[ωB97X-D3(BJ)] insertion VOCl3(g) + SiH2(g) → VO(SiH2Cl)Cl2(g): V-Cl distance (reacting bond in the first reactant) = 2.12 Å, V-Cl Mayer bond order (reacting bond in the first reactant) = 1.12, Hirshfeld charge on the V in the first reactant = 0.45 e
[PBE0-D3(BJ)] gaseous VCl4: V-Cl distance (centre to ligand) = 2.124 Å, intrinsic atomic orbital charge on the central V = 1.17 e, Bader charge on the central V = 1.88 e
[ωB97X-D3(BJ)] saddle point for the gas-phase VOCl3 + Al(CH3)3 → VO(CH3)Cl2 + Al(CH3)2Cl ligand-exchange reaction, singlet pathway: V-Cl distance (breaking bond) = 2.24 Å, V-Cl Mayer bond order (breaking bond) = 1.04, Al-C distance (breaking bond) = 2.94 Å, Al-C Mayer bond order (breaking bond) = 0.09, V-C distance (forming bond) = 2.10 Å, V-C Mayer bond order (forming bond) = 1.03
[ωB97X-D3(BJ)] activated complex in the gas-phase abstraction reaction of VOCl3 with atomic hydrogen that yields VOCl2 and HCl, doublet pathway: V-Cl distance (breaking bond) = 2.14 Å, V-Cl Mayer bond order (breaking bond) = 1.04, H-Cl distance (forming bond) = 2.00 Å, H-Cl Mayer bond order (forming bond) = 0.15
[PBE0-D3(BJ)] gaseous VCl3(NHMe): V-Cl distance (centre to ligand) = 2.158 Å, V-N distance (centre to ligand) = 1.781 Å, intrinsic atomic orbital charge on the central V = 1.20 e, Bader charge on the central V = 1.89 e
[ωB97X-D3(BJ)] gaseous VCl3I⁻, triplet, anion of: trichloroiodovanadium: V-Cl distance (center to ligand) = 2.225 Å, V-I distance = 2.590 Å, Cl-V-Cl angle = 110 degrees, smallest Cl-V-I angle = 108 degrees, largest Cl-V-I angle = 109 degrees
[PBE0-D3(BJ)] gaseous VCl3I: V-Cl distance (centre to ligand) = 2.126 Å, V-I distance (centre to ligand) = 2.487 Å, intrinsic atomic orbital charge on the central V = 1.08 e, Bader charge on the central V = 1.77 e
[ωB97X-D3(BJ)] abstraction reaction VCl4 + SiH3 → VCl3 + SiH3Cl in the gas phase: V-Cl distance (reacting bond in the first reactant) = 2.12 Å, V-Cl Mayer bond order (reacting bond in the first reactant) = 1.20, Hirshfeld charge on the V in the first reactant = 0.34 e
[ωB97X-D3(BJ)] gaseous VCl3(NCO)⁻, triplet, anion of: trichloro(isocyanato)vanadium: V-Cl distance (center to ligand) = 2.235 Å, V-N distance = 1.928 Å, Cl-V-Cl angle = 110 degrees, Cl-V-N angle = 109 degrees
[ωB97X-D3(BJ)] gaseous VCl3(NCO)⁺, singlet, cation of: trichloro(isocyanato)vanadium: V-Cl distance (center to ligand) = 2.054 Å, V-N distance = 1.720 Å, Cl-V-Cl angle = 110 degrees, Cl-V-N angle = 109 degrees